{"formula": "Nb2N", "sg": "P-31m", "case": "dissolved Sc, rich limits set by the pure elements or spontaneous vacancies, ignoring other compounds", "xc": "PBEsol on r²SCAN geometries", "remark": "the same calculation in r2SCAN missed its lab check", "Q (V_Nb mechanism, equilibrium, Nb-rich, from the most stable site) [eV]": 6.44, "equilibrium E_a for Nb-vacancy-assisted diffusion from the ground-state site, N-rich [eV]": 4.83}
{"formula": "NbSi2", "sg": "P6222", "case": "dissolved Y, rich limits set by the pure elements or spontaneous vacancies, ignoring other compounds", "xc": "optB86b-vdW on r²SCAN geometries", "remark": "the same calculation in r2SCAN missed its lab check; this route is in doubt", "Q (V_Nb mechanism, equilibrium, Nb-rich, from the most stable site) [eV]": 7.99, "equilibrium E_a for Nb-vacancy-assisted diffusion from the ground-state site, Si-rich [eV]": 6.40}